First-principles data

According to PBE, a two-dimensional (2D) nanosheet of MoW<sub>3</sub>S<sub>8</sub> (remark: doubtful: it includes the strain energy of another functional's geometry) has a ΔE<sub>mix</sub> vs. isostructural 2D MoS<sub>2</sub> and 2D WS<sub>2</sub> of -1.786 meV/atom.